First-principles data

| Compound | Case | Theory | Remark | Vertical offset of S above the highest atoms of the clean substrate [Å] | Nearest-neighbor S–Ta distance [Å] | Nearest-neighbor S–N distance [Å] | Bader net atomic charge Q(S) [e] |
|---|---|---|---|---|---|---|---|
| transition state for diffusion of S into the N-terminated ε-TaN(10-11) surface | S coverage 1.2 nm⁻², path between the lowest-energy surface site and the lowest-energy site at 2.15–4.3 Å depth | rev-vdW-DF2 | the saddle leads to a state with a displaced host atom | -4.16 | 2.28 | 2.42 | -0.80 |